Computed values

Cs2HfCl4Br2 (C2/m) was studied in DFT-r2SCAN, where its volume equals 33 Å³ per atom. the In3AlN2As2(010) surface (Cm) (7.3 Å thin film) was studied in DFT-r2SCAN, where its electron affinity equals 4.5 eV. Mn3Co4Ga (I4/mmm) was studied in DFT-HSE06 (remark: doubtful: it includes the strain energy of another functional's geometry), where its formation energy equals 0.0 eV/atom. the Ag(311) surface (Fm-3m) (15.9 Å thin film) was studied in WC, where its electronic density of states near the Fermi level (within about 0.2 eV) equals 0.282 states/eV per atom. BaSnOsO6 (C2) was studied in vdW-DF2, where its electronic density of states near the Fermi level (within about 0.4 eV) equals 0.699 states/eV per atom. Within TM, Ta3Mo2Fe (P4/mmm) is found to have a total magnetic moment per atom of 0.1 Bohr magnetons per atom. Within DFT-PBEsol, Ge substituting for Bi in Y2BiO2 (I4/mmm) (1 in 5) is found to have an electronic density of states near the Fermi level (within about 0.4 eV) of 0.159 states/eV per atom. In4Ga3As2Sb5 (P1) was studied in DFT-PBEsol, where its cell parameter a equals 4.011 angstrom, its lattice parameter b equals 9.047 angstrom and its cell length c equals 10.31 angstrom. Within BEEF-vdW, a neutral Ti vacancy (14-fold site) in Ti3Ru4Al (Pmmm) (32-atom cell) is found to have an electronic density of states near the Fermi level (within about 0.4 eV) of 0.579 states/eV per atom. Within DFT-r2SCAN, Co5Se8 (I-4m2) is found to have a cell parameter a of 6.936 angstrom and a cell length c of 9.810 angstrom. Within DFT-HSE06, a substitutional bismuth impurity at the tellurium site (site 5 of 6) in ordered Cd0.375Zn0.625Te (Pmm2) (1/16 substitution) is found to have a theoretical highest occupied to lowest unoccupied eigenvalue gap of 0.000 eV. the ScZr2Ni2(100) surface (P4/mbm) (14.5 Å thin film) was studied in DFT-PBEsol, where its electronic density of states near the Fermi level (within about 0.2 eV) equals 0.955 states/eV per atom. Within DFT-r2SCAN, Nb substituting for Mo (site 2 of 2) in alpha-NiMoO4 (C2/m) (12.5% Nb) is found to have a cell parameter a of 9.548 angstrom, a lattice parameter b of 8.680 angstrom, a cell length c of 7.668 angstrom, a ⟨d_NN⟩ (dopant site, 4-fold coordination) of 1.890 angstrom and a relative change in volume per atom of -0.363 %. Within DFT-HSE06, the (101) surface of PtAu4 (I4/m) (10.3 Å film) is found to have an electronic density of states near the Fermi level (within about 0.2 eV) of 0.238 states/eV per atom. β-TaNO (P21/c) was studied in evGW0@PBEsol, where its theoretical widest band gap in the vicinity of the Fermi level equals 2.848 eV and its theoretical highest occupied to lowest unoccupied eigenvalue gap equals 2.848 eV. As measured, it has a band gap of 2.5 eV. A substitutional antimony impurity at the lead site (next to 1 S and 5 Se) in ordered PbSe0.5S0.5 (P4/nmm) (1/16 substitution) was studied in DFT-PBEsol (remark: doubtful), where its substitution energy equals 0.7 eV. Within DFT-r2SCAN, MgAu2AgAl2 (P-3m1) is found to have a cell parameter a of 4.492 angstrom, a cell length c of 5.750 angstrom, a mass per unit volume of 9.587 g/cm3, a mean NN distance of 2.698 angstrom and a smallest interatomic separation of 2.610 angstrom. Within DFT-HSE06, the Hf3AuCu2Zn3(10-10) surface (P-62m) (12.0 Å thin film) is found to have an electronic density of states near the Fermi level (within about 0.2 eV) of 0.509 states/eV per atom. A substitutional fluorine impurity at the oxygen site (next to 2 Cu) in Ba2CuO3 (Immm) (1/15 substitution) was studied in DFT (LDA), where its electronic density of states near the Fermi level (within about 0.4 eV) equals 0.108 states/eV per atom. The neutral chlorine vacancy in a sheet of AgBrCl (36-site supercell) was studied in HSEsol (remark: doubtful: the run may have ended in a false, metastable or unconverged electronic or spin state), where its electron work function equals 6.9 eV. the double perovskite Sc2MnNiO6(010) surface (5.3 Å thin film) was studied in r²SCAN+rVV10 (remark: not the ground state), where its ionisation energy equals 5.9 eV. Within DFT-r2SCAN, Mg4Zr4Cu3AgIn4 (P-43m) is found to have a mass per unit volume of 6.538 g/cm3, a mean NN distance of 2.908 angstrom, a cell parameter a of 6.767 angstrom and a mean interatomic distance between zirconium and its 14 nearest neighbouring atoms of 3.125 angstrom. The neutral tungsten vacancy (site 3 of 4) in Ta2NbW4 (Cm) (28-site supercell) was studied in OFR2, where its electronic density of states near the Fermi level (within about 0.4 eV) equals 0.760 states/eV per atom. NaAg3Al2B2S8 (C2) was studied in MACE-MPA-0 (machine-learned potential), where its incompressibility equals 67 GPa.